elementary step CH* -> C* + H* on the Ir(211) surface
functional: rev-vdW-DF2
d(C–H) at the transition state for the bond being cleaved: 1.51 angstrom
absolute value of the transition-state imaginary frequency, frozen slab: 956 cm-1
net Bader charge of the adsorbate at the transition state: -0.43 e
zero-point vibrational energy correction to the forward reaction barrier: -0.13 eV

surface reaction CHCHCHCH(C)O(ads) + O(ads) → CHCCHCH(C)O(ads) + OH(ads) on Mo(111)
functional: rev-vdW-DF2
d(C–H) at the transition state for the bond being cleaved: 1.50 angstrom
TS H···O distance (bond formation): 1.25 angstrom
absolute value of the transition-state imaginary frequency, frozen slab: 1542 cm-1
net Bader charge of the adsorbate at the transition state: -3.52 e
zero-point vibrational energy correction to the forward reaction barrier: -0.17 eV

*CH2CHCCH2 → *CH2CHCCH + *H over Rh(211)
functional: rev-vdW-DF2
d(C–H) at the transition state for the bond being cleaved: 1.43 angstrom
absolute value of the transition-state imaginary frequency, frozen slab: 762 cm-1
net Bader charge of the adsorbate at the transition state: -0.42 e
zero-point vibrational energy correction to the forward reaction barrier: -0.15 eV

*CH2CHCCH2 → *CH2CCHCH + *H over Ru(10-15)
functional: rev-vdW-DF2
d(C–H) at the transition state for the bond being cleaved: 1.52 angstrom
absolute value of the transition-state imaginary frequency, frozen slab: 741 cm-1
net Bader charge of the adsorbate at the transition state: -0.83 e
zero-point vibrational energy correction to the forward reaction barrier: -0.15 eV

elementary step *HCN → *CN + *H on the Ni/Si-terminated (010) facet of NiSi in the cell setting with b < a < c
functional: rev-vdW-DF2
remark: the surface itself rearranges
d(C–H) at the transition state for the bond being cleaved: 1.54 angstrom
absolute value of the transition-state imaginary frequency, frozen slab: 757 cm-1
net Bader charge of the adsorbate at the transition state: -1.05 e
zero-point vibrational energy correction to the forward reaction barrier: -0.16 eV

formation of cyclo[CH2CH2CH2CHCH2CH2CHCH]* and H* from cyclo[CH2CH2CH2CH2CH2CH2CHCH]* on the Si termination of IrSi(011) (lattice constants b < a < c)
functional: rev-vdW-DF2
d(C–H) at the transition state for the bond being cleaved: 2.02 angstrom
absolute value of the transition-state imaginary frequency, frozen slab: 484 cm-1
net Bader charge of the adsorbate at the transition state: -1.02 e
zero-point vibrational energy correction to the forward reaction barrier: -0.22 eV

acac* + O* → CH3C(O)CHC(CH2)O* + OH* on the Co(0001) surface, acac: acetylacetonate
functional: rev-vdW-DF2
remark: the barrier may be too low, as DFT didn't follow the whole path
d(C–H) at the transition state for the bond being cleaved: 1.50 angstrom
TS H···O distance (bond formation): 1.15 angstrom
absolute value of the transition-state imaginary frequency, frozen slab: 1028 cm-1
net Bader charge of the adsorbate at the transition state: -1.85 e
zero-point vibrational energy correction to the forward reaction barrier: -0.15 eV

*CH3C(N)NC(CH2)CHO → *CH3C(N)NC(CH2)CO + *H over Cu(111)
functional: rev-vdW-DF2
d(C–H) at the transition state for the bond being cleaved: 1.77 angstrom
absolute value of the transition-state imaginary frequency, frozen slab: 380 cm-1
net Bader charge of the adsorbate at the transition state: -1.21 e
zero-point vibrational energy correction to the forward reaction barrier: -0.18 eV

CH3C* → CH2C* + H* on Al/Ni-terminated NiAl(110)
functional: rev-vdW-DF2
d(C–H) at the transition state for the bond being cleaved: 1.64 angstrom
absolute value of the transition-state imaginary frequency, frozen slab: 919 cm-1
net Bader charge of the adsorbate at the transition state: -1.37 e
zero-point vibrational energy correction to the forward reaction barrier: -0.14 eV

the reaction Co(CH2CHCH2)* → Co(CH2CHCH)* + H* on Si-terminated CoSi2(111)
functional: rev-vdW-DF2
d(C–H) at the transition state for the bond being cleaved: 1.59 angstrom
absolute value of the transition-state imaginary frequency, frozen slab: 834 cm-1
net Bader charge of the adsorbate at the transition state: -1.04 e
zero-point vibrational energy correction to the forward reaction barrier: -0.16 eV